Simulation summary

[LDA] SnSi2O6 [C2] (remark: doubtful): ΔH_mix relative to SiO₂ (P3221) and SnO₂ (P3221) = 13.01 meV atom⁻¹